Computed values

crystal, symmetry, case, functional, "distance from the Ca atom to its nearest neighbour, C (charge +1) [Å]", displacement of the Ca atom from the lattice site (charge +1) [Å], "distance from the Ca atom to its nearest neighbour, C (charge 0) [Å]", displacement of the Ca atom from the lattice site (charge 0) [Å], "distance from the Ca atom to its nearest neighbour, C (charge -1) [Å]", displacement of the Ca atom from the lattice site (charge -1) [Å]
4H-SiC, P63mc, "Ca(Si), site 2a, first coordination shell 4 × C, average site–C distance 1.88 Å", HSE06 hybrid DFT, 2.24, 0.12, 2.23, 0.21, 2.23, 0.17